Simulation summary

According to PBEsol, ordered Ga<sub>0.75</sub>Al<sub>0.25</sub>As<sub>0.25</sub>Sb<sub>0.75</sub> (No. 160) ((0001)-plane biaxial strain: -1.5%) has a strain normal to the (0001) plane of 0.758 %.
At the PBEsol level, ordered Ga<sub>0.5</sub>Al<sub>0.5</sub>N (No. 156) ((0001)-plane biaxial strain: -0.5%) shows a strain normal to the (0001) plane of 0.261 %.